Task: estimate the DFT-LDA result for tricobalt tetraselenide (C2/m).
Answer: net moment 0.0 μB per atom

Task: estimate the r2SCAN meta-GGA result for Al5Nb3O12 (P-3c1).
Answer: net moment 0.0 μB per atom

Task: estimate the vdW-DF-cx result for beta-quicksilver (I4/mmm).
Answer: net moment 0.0 μB per atom

Q: What does r2SCAN meta-GGA give for calcium hafnium oxide (R3c)?
A: The net moment is 0.0 μB per atom.

Task: estimate the r2SCAN meta-GGA result for BaRu2B2 (I4/mmm).
Answer: net moment 0.0 μB per atom

Q: What does r²SCAN+rVV10 give for NaCaSnBrCl4 (Cm)?
A: The net moment is 0.0 μB per atom.

Task: estimate the r2SCAN meta-GGA result for AgCu2Sc3Se6 (P2/m).
Answer: net moment 0.0 μB per atom

Task: estimate the r2SCAN meta-GGA result for orthorhombic MnAl6.
Answer: net moment 0.0 μB per atom

Q: What does r²SCAN+rVV10 give for Cu6HfTaTe7I (Cm)?
A: The net moment is 0.0 μB per atom.

Task: estimate the r2SCAN meta-GGA result for rock-salt AgCl (Fm-3m).
Answer: net moment 0.0 μB per atom

Q: What does r²SCAN+U give for W2O3(PO4)2 (R-3m)?
A: The net moment is 0.0 μB per atom.

Q: What does DFT-LDA give for Cu6GeAs (Fm-3m)?
A: The net moment is 0.0 μB per atom.